- 57R-SiC (R3m): GFN1-xTB (tight binding) calculated band gap 2.22 eV; vs measured: SiC (2H, P63mc): band gap = 3.33 eV (indirect)
- SbFeO2F2 (C2/c), pressurized to 4 GPa: LDA magnetic moment 0.00 μB per atom
- TiSiO4 (Cmmm): PET-OMat-S (machine-learned potential) volume 9.4 Å³ per atom
- ZnHgS2 (P-3m1): r²SCAN+D3(BJ) electron effective mass 0.12 electron masses
- Te4Se5 (P1), ordered P1 structure with 44% unlike-atom pairs: PBE+D3 (remark: doubtful: the gap is so narrow that the bands may be crossed or inverted) calculated smallest direct gap 0.080 eV
- Mo2WNbS8 (Pmm2), pressurized to 3 GPa: PBE+D3(BJ) volume 16.8 Å³ per atom
- cubic CaRbBr3: r²SCANh calculated smallest direct gap 5.790 eV
- Co3Pd (Imm2): MEAM (force field) volume 12.4 Å³ per atom